DFT results

| Formula | Symmetry | Functional | Remark | Formation energy [eV per atom] |
|---|---|---|---|---|
| SrCuPtSn2 | No. 119 | optPBE-vdW | - | -0.51 |
| InGa3Sb3As | No. 6 | SG4 | - | -0.09 |
| Sr2SiN2F2 | No. 164 | RPA@r²SCAN | - | -2.10 |
| In3GaN2As2 | No. 156 | mBEEF | - | -0.02 |
| WMoPt2 | No. 65 | MS2 | - | -0.26 |
| CuAg2SbTe4 | No. 65 | LDA | doubtful: it includes the strain energy of another functional's geometry | 0.01 |
| CdAl2SeTe3 | No. 1 | r²SCAN | - | -0.67 |
| Ag2PbSiTe4 | No. 121 | r²SCAN+SOC | doubtful: it includes the strain energy of another functional's geometry | -0.14 |
| Sc2TaNbGe2 | No. 115 | HSE06 | - | -0.72 |
| YAgSi | No. 186 | r²SCAN | - | -0.62 |
| WMoC2 | No. 38 | LDA | doubtful: it includes the strain energy of another functional's geometry | -0.25 |
| Ta5MoN6 | No. 174 | LDA | doubtful: it includes the strain energy of another functional's geometry | -1.42 |